Simulation summary

the study of adsorption in HSE06+D4 (starting from r2SCAN's structures) predicts that Ba₃In₂O₉W(101̄0) surface (space group P3̄m1) has an adsorption energy of H by HSE06+D4 of -1.068 eV. r2SCAN (on a learned potential's structures, which DFT didn't relax again where its forces were small, with any size correction from that potential's own relaxations) predicts that AlGa₃N₄ (space group Pmn2₁) (ion: Cu, by: interstitial, directions: 1) has a migration barrier for interstitial Cu along the easiest path of 0.751 eV.